{"compound": "NH on the (0001) face of low-quartz SiO2 bearing 9.7 geminal silanol groups per nm²", "system": "adsorbed as the whole molecule, 0.70 per square nanometre", "method": "ωB97M-V//r2SCAN+rVV10", "remark": "the same calculation in r2SCAN+rVV10 missed its lab check; at best metastable, as a reacted form is lower in r2SCAN+rVV10", "energy of adsorption, negative when adsorption is favorable [eV]": -0.32}
{"compound": "wurtzite AlN containing 25 at.% ytterbium relative to total cations", "system": "zero stress, one Al36Yb12N48 special quasirandom structure (SQS)", "method": "HSE06", "remark": "the same calculation in r2SCAN+rVV10 missed its lab check", "electromechanical coupling coefficient k_t² [%]": 13.2}
{"compound": "gas-phase reaction CH2F2 → CHF + HF", "method": "PBE0-D3(BJ)", "remark": "the same calculation in ωB97M-V missed its lab check on main-group barriers; the saddle lies below the separated products", "activation enthalpy at 298 K (one step) [kJ mol⁻¹]": 328.0, "one-step entropy of activation (298 K, 1 bar) [J/(mol K)]": 25}
{"compound": "polar orthorhombic Hf0.5Zr0.5O2 (space group Pca2₁)", "system": "(001) film, biaxial strain ε = +2%, one quasi-random cation arrangement in a Hf16Zr16O64 cell", "method": "r2SCAN+rVV10", "effective coordination number of Hf": 6.7, "mean Hf bond length [Å]": 2.145, "effective coordination number of Zr": 6.6, "mean Zr bond length [Å]": 2.158, "effective coordination number of O": 3.4, "mean O bond length [Å]": 2.151}
{"compound": "gas-phase reaction GeH3(OMe) → GeH2 + MeOH", "method": "transition-state theory on r2SCAN-D4//PBE0-D3(BJ)", "remark": "not checked against measurements", "log10 of the first-order rate coefficient at the high-pressure limit, in s⁻¹, at 200 °C": -10.4, "log10 of the first-order rate coefficient at the high-pressure limit, in s⁻¹, at 300 °C": -6.2, "log10 of the first-order rate coefficient at the high-pressure limit, in s⁻¹, at 400 °C": -3.3}
{"compound": "GaSb", "space_group": "F-43m", "system": "Ge_Ga at the (111) CTB, rotation-type twin, total supercell charge +1", "method": "HSE06 on r2SCAN geometries", "remark": "not checked against measurements", "dopant segregation energy at the site closest to the fault plane, taken from the side of the polar fault with the lower dopant energy, negative values meaning segregation is favored [eV]": -0.010}
{"compound": "MoI2* → MoI* + I* on Mo(111)", "method": "rev-vdW-DF2", "remark": "this method puts whole depositions too far uphill", "reaction energy for separately adsorbed reactants and products [eV]": -0.02}
{"compound": "reaction Pt(CH3)3(Cp)* → Pt(CH2)(CH3)2(Cp)* + H* on Si-terminated PtSi(011) (axes b < a < c)", "method": "r2SCAN+rVV10//rev-vdW-DF2", "remark": "the same calculation in rev-vdW-DF2 missed its lab check", "E_a from the adsorbed reactant [eV]": 1.15, "saddle-point energy with respect to the gaseous reactant [eV]": 0.09}
{"compound": "a-Al2O3 with a surface OH coverage of 7.2 per nm²", "system": "reaction Mo(MeCp)(CO)2(NO) → Mo(MeCp)(CO)(NO)* + CO (Mo(MeCp)(CO)2(NO) = dicarbonyl(methylcyclopentadienyl)(nitrosyl)molybdenum) at a full inhibitor layer of acetylacetone (enol) (bound by Hacac + OH* → C5H7O2* + H2O; 3.6 per nm²), less one molecule per cell,, A = 1.11 nm², P = 10 Pa", "method": "transition-state theory on HSE06-D3(BJ)//r2SCAN+rVV10", "remark": "not checked against measurements; one patch of a glass that a learned potential made; the slab has a lower form; with estimated vibrations", "log10 of the net rate per site in s⁻¹ at 150 °C, ignoring competing reactions": -22.5, "log10 of the net rate per site in s⁻¹ at 250 °C, ignoring competing reactions": -18.7, "log10 of the net rate per site in s⁻¹ at 350 °C, ignoring competing reactions": -16.1}
{"compound": "Ru(0001)-(1×1)-H with H in all fcc hollows", "system": "Ru atom (in HO4Ru; bonded to 4 O) of reacted RuO4 (turned into HO4Ru (with H from the slab, on Ru)), areal coverage of 0.99 per square nanometer", "method": "PBEsol ΔSCF on r2SCAN+rVV10 geometries", "remark": "not checked against measurements; other products may be lower; less sure for a transition metal in a compound", "shift in Ru 3d5/2 core ionisation energy (binding energy plus adsorbate-free surface work function) relative to ruthenium attached to 4 O in RuO4 gas [eV]": -7.37}
{"compound": "AlOs", "space_group": "Pm-3m", "method": "PBEsol + defect scattering theory", "remark": "not checked against measurements; spin-orbit coupling would change it", "off-stoichiometry residual resistivity coefficient per at.% Al excess, for Al atoms occupying Os sites at low defect concentration [uOhm cm]": 7.69}
{"compound": "an isolated pair of neutral P and Ag atoms", "system": "lowest electronic state found, relative to the separate atoms", "method": "scalar-relativistic PBE0", "remark": "not checked against measurements", "interatomic potential at 2 Å [eV]": -0.961, "interatomic potential at 2.2 Å [eV]": -1.617}
{"compound": "hydroxylated monoclinic HfO2(-111) surface (2.3 terminal OH/nm², 2.3 bridging OH/nm²)", "system": "N atom (bonded to H and 2 C, and to Hf of the surface; donating an H bond to O) of intact adsorbed HNMe2, areal coverage of 0.76 per square nanometer", "method": "r2SCAN ΔSCF on r2SCAN+rVV10 geometries", "remark": "its lab check passed, but had no case like this", "N 1s XPS peak position on a binding-energy scale zeroed at the adsorbate-free surface's vacuum level and calibrated with one measured line [eV]": 404.56}
{"compound": "[PbF4]2− in water", "system": "disphenoidal, singlet", "method": "ωB97M-V/SMD//B3LYP-D4 with no outer waters", "smallest WBI between Pb and a bonded F atom": 0.29, "max Wiberg BO for Pb–F bonds": 0.39}
{"compound": "Si–N bond cleavage in the silicon oxynitride cluster model Si(NHSiH3)(OSiH3)(OH)-NHSiH3 by H3PO4 in aqueous solution", "system": "associative attack at 1 molar etchant, with 3 more water molecules included explicitly", "method": "ωB97M-V/C-PCM//B3LYP-D4", "remark": "this method missed its lab check; the change with temperature is unreliable; ωB97M-V's Si-N barriers are far below those from measured etch rates", "base-10 logarithm of the per-bond Eyring rate in s⁻¹ at 80 °C and an etchant concentration of 1 mol L⁻¹": 4.5, "base-10 logarithm of the per-bond Eyring rate in s⁻¹ at 160 °C and an etchant concentration of 1 mol L⁻¹": 3.8}
{"compound": "gaseous ZnMe(tBu)", "system": "name: (tert-butyl)(methyl)zinc", "method": "binary-encounter-Bethe (BEB) theory on Hartree-Fock orbitals with an ωB97M-V threshold", "remark": "not checked against measurements", "total electron-impact ionization cross section at the peak [Å²]": 16.8, "electron energy at the ionization cross section maximum [eV]": 76}
{"compound": "amorphous indium gallium zinc oxide with an atomic ratio of In:Ga:Zn = 2:1:1", "system": "O atom (neighbours In at 2.07 Å (which has 6 O), In at 2.09 Å (6 O), In at 2.11 Å (6 O)), pristine structure from quench run 3, 1 eV line broadening, absolute energy scale set by the measured peak of ZnO", "method": "r2SCAN with half a core hole", "remark": "such values missed their lab check; a learned potential made the glass", "O K-edge absorption threshold (taken at a cross-section of 0.25 Mb) [eV]": 531.10, "center of gravity of the O K-edge absorption from 528 to 548 eV [eV]": 538.32, "energy of the 1st of 2 peaks in the oxygen K-edge X-ray absorption spectrum [eV]": 533.2, "O K-edge XAS peak position (peak 2 of 2) [eV]": 540.1}
{"compound": "hydroxylated rutile SnO2(110), with 4.7 terminal OH and 4.7 bridging OH per nm²", "system": "reaction OH* + BuSH → SBu* + H2O (BuSH = butanethiol), in-plane cell area 1.29 nm²", "method": "r2SCAN+rVV10", "remark": "sensitive to the slab's thickness", "H–O separation at the saddle point for the bond that forms [Å]": 1.02, "Sn–S separation at the saddle point for the bond that forms [Å]": 3.11, "d_TS(S–H) of the bond cleaved in the reaction [Å]": 1.90, "d_TS(Sn–O) of the bond cleaved in the reaction [Å]": 2.51, "lower limit on the imaginary-mode wavenumber at the TS [cm⁻¹]": 115, "zero-point correction to the activation energy measured from the separated reactants [eV]": 0.08}
{"compound": "reaction Si(OH)3-SiH3 + H2O (Si-Si cleavage, aqueous, Si cluster model)", "system": "no further explicit waters, etchant at 1 mol/L, direct path with no adduct", "method": "r2SCAN-D4/SMD//B3LYP-D4", "remark": "this method missed its lab check", "Gibbs free energy barrier at 25 °C (largest rise from the reactants or any preceding minimum) [kJ mol⁻¹]": 145.4, "log10 of the per-bond transition state theory rate in s⁻¹ at 25 °C in pure H2O": -12.7}
{"compound": "Cl-terminated Si0.5Ge0.5(100)-(2×1) (one Cl per dimer atom) after adsorption of 0.8 O atoms/nm²", "system": "1.23 nm² slab cell", "method": "RPBE//r2SCAN+rVV10", "remark": "a rebuilt layer, which a real surface needn't reach; one random arrangement of the alloy; r2SCAN+rVV10 missed its lab check on level shifts", "shift of the vacuum level from the unmodified surface, relative to the potential deep in the slab [eV]": 0.00}
{"compound": "Ta", "space_group": "Im-3m", "system": "interstitial Cl, most stable site, Cl next to 6 Ta", "method": "r²SCAN", "remark": "rough, from a coarse k-mesh", "defect relaxation volume [Å³]": 18.7}
{"compound": "the gas-phase ion-pair formation e⁻ + CrO2Cl2 → CrO2Cl⁺ + Cl⁻ + e⁻", "method": "CCSD(T)//ωB97X-D3(BJ)", "remark": "not checked against measurements; some of this molecule's thresholds have a large triples correction", "thermodynamic energy threshold E_thr at 0 K [eV]": 10.00}
{"compound": "beta-N4Si3", "system": "Ta_Si defect, spin magnetic moments of 0 and 1 μB in charge states +1 and 0, respectively", "method": "HSE06", "remark": "such energies were too low in their lab check", "E_em for electron capture at q = +1 (vertical, if radiative) [eV]": 1.97, "vertical electron photoionization energy of the defect in charge state 0 [eV]": 3.45, "vertical emission energy for radiative capture of a hole by the defect in charge state 0 [eV]": 2.31, "vertical photoionisation energy for hole release from charge state +1 [eV]": 3.80}
{"compound": "In-Ga-O in the amorphous phase (In:Ga at. ratio 3:1)", "system": "In atom (bonded to 6 O; 3.94 Å from the defect) at interstitial H (charge +1; as a hydroxyl; nearest metals Ga at 2.3 Å, In at 2.6 Å, In at 2.8 Å, In at 3.0 Å and In at 3.0 Å)", "method": "LAK on r2SCAN geometries", "remark": "such values missed their lab check, which had only other elements; a learned potential made the glass", "¹¹⁵In NMR quadrupolar coupling parameter C_Q [MHz]": 157}